DFT results

hexagonal B<sub>8</sub>Ir<sub>6</sub>Ta<sub>7</sub> (P6/m, No. 175) by r2SCAN -> imaginary part of the dielectric constant due to interband transitions at 3 eV 21, imaginary part of the dielectric constant due to interband transitions at 5 eV 12
monoclinic AlBa<sub>2</sub>Mg<sub>6</sub> (C2/m, No. 12) by r2SCAN -> imaginary part of the dielectric constant due to interband transitions at 3 eV 7.8, imaginary part of the dielectric constant due to interband transitions at 5 eV 1.7
tetragonal MgPdScZr (P4mm, No. 99) by r2SCAN -> imaginary part of the dielectric constant due to interband transitions at 0.5 eV 39, imaginary part of the dielectric constant due to interband transitions at 0.75 eV 54, imaginary part of the dielectric constant due to interband transitions at 1 eV 45, imaginary part of the dielectric constant due to interband transitions at 1.25 eV 45, imaginary part of the dielectric constant due to interband transitions at 1.5 eV 31, imaginary part of the dielectric constant due to interband transitions at 2 eV 17
orthorhombic Cl<sub>6</sub>NSc<sub>4</sub> (Pbam, No. 55) by r2SCAN -> imaginary part of the dielectric constant due to interband transitions at 0.5 eV 3.6, imaginary part of the dielectric constant due to interband transitions at 0.75 eV 4.7, imaginary part of the dielectric constant due to interband transitions at 1 eV 2.1, imaginary part of the dielectric constant due to interband transitions at 1.25 eV 2.2, imaginary part of the dielectric constant due to interband transitions at 1.5 eV 3.1, imaginary part of the dielectric constant due to interband transitions at 2 eV 7.7
tetragonal Pd<sub>6</sub>ScY (P4/mmm, No. 123) by r2SCAN -> imaginary part of the dielectric constant due to interband transitions at 0.5 eV 5.5, imaginary part of the dielectric constant due to interband transitions at 0.75 eV 3.3, imaginary part of the dielectric constant due to interband transitions at 1 eV 16, imaginary part of the dielectric constant due to interband transitions at 1.25 eV 5.9, imaginary part of the dielectric constant due to interband transitions at 1.5 eV 7.8, imaginary part of the dielectric constant due to interband transitions at 2 eV 18
rhombohedral C<sub>3</sub>Si<sub>2</sub>Ti<sub>5</sub> (R-3m, No. 166) by r2SCAN -> imaginary part of the dielectric constant due to interband transitions at 0.5 eV 44, imaginary part of the dielectric constant due to interband transitions at 0.75 eV 18, imaginary part of the dielectric constant due to interband transitions at 1 eV 20, imaginary part of the dielectric constant due to interband transitions at 1.25 eV 24, imaginary part of the dielectric constant due to interband transitions at 1.5 eV 24, imaginary part of the dielectric constant due to interband transitions at 2 eV 19
ZrIr (Pm-3m) by r2SCAN -> imaginary part of the dielectric constant due to interband transitions at 0.5 eV 29, imaginary part of the dielectric constant due to interband transitions at 0.75 eV 29, imaginary part of the dielectric constant due to interband transitions at 1 eV 28, imaginary part of the dielectric constant due to interband transitions at 1.25 eV 14, imaginary part of the dielectric constant due to interband transitions at 1.5 eV 9.1, imaginary part of the dielectric constant due to interband transitions at 2 eV 5.3
rhombohedral AmLa<sub>2</sub> (R-3m, No. 166) by r2SCAN -> imaginary part of the dielectric constant due to interband transitions at 3 eV 10, imaginary part of the dielectric constant due to interband transitions at 5 eV 3.2
hexagonal Ir<sub>2</sub>SnZr (P6<sub>3</sub>/mmc, No. 194) by r2SCAN -> imaginary part of the dielectric constant due to interband transitions at 3 eV 20, imaginary part of the dielectric constant due to interband transitions at 5 eV 9.5
tetragonal PSn (P4/mmm, No. 123) by r2SCAN -> imaginary part of the dielectric constant due to interband transitions at 0.5 eV 5.6, imaginary part of the dielectric constant due to interband transitions at 0.75 eV 2.4, imaginary part of the dielectric constant due to interband transitions at 1 eV 3.1, imaginary part of the dielectric constant due to interband transitions at 1.25 eV 13, imaginary part of the dielectric constant due to interband transitions at 1.5 eV 41, imaginary part of the dielectric constant due to interband transitions at 2 eV 44
monoclinic Au<sub>7</sub>In<sub>2</sub>Sr<sub>2</sub> (C2/m, No. 12) by r2SCAN -> imaginary part of the dielectric constant due to interband transitions at 0.5 eV 85, imaginary part of the dielectric constant due to interband transitions at 0.75 eV 62, imaginary part of the dielectric constant due to interband transitions at 1 eV 39, imaginary part of the dielectric constant due to interband transitions at 1.25 eV 26, imaginary part of the dielectric constant due to interband transitions at 1.5 eV 18, imaginary part of the dielectric constant due to interband transitions at 2 eV 11
SrMg9Pd2 (I41/amd) by r2SCAN -> imaginary part of the dielectric constant due to interband transitions at 3 eV 5.9, imaginary part of the dielectric constant due to interband transitions at 5 eV 2.2
Zr2AlC MAX phase (P63/mmc) by r2SCAN -> imaginary part of the dielectric constant due to interband transitions at 3 eV 14, imaginary part of the dielectric constant due to interband transitions at 5 eV 10
tetragonal Ru<sub>2</sub>Ta<sub>2</sub>Y (I4/mmm, No. 139) by r2SCAN -> imaginary part of the dielectric constant due to interband transitions at 0.5 eV 73, imaginary part of the dielectric constant due to interband transitions at 0.75 eV 38, imaginary part of the dielectric constant due to interband transitions at 1 eV 32, imaginary part of the dielectric constant due to interband transitions at 1.25 eV 20, imaginary part of the dielectric constant due to interband transitions at 1.5 eV 18, imaginary part of the dielectric constant due to interband transitions at 2 eV 18
tetragonal AgAuGe<sub>2</sub>La (I-4m2, No. 119) by r2SCAN -> imaginary part of the dielectric constant due to interband transitions at 3 eV 15, imaginary part of the dielectric constant due to interband transitions at 5 eV 8.6
orthorhombic Cu<sub>3</sub>Ga<sub>4</sub>Sc<sub>2</sub> (Cmce, No. 64) by r2SCAN -> imaginary part of the dielectric constant due to interband transitions at 3 eV 12, imaginary part of the dielectric constant due to interband transitions at 5 eV 9.3